Computed values

NaMgMn2O4 (space group P-1) was studied in r2SCAN+U, where its density equals 4.43 g/cm³ and its energy above competing phases equals 31 meV/atom.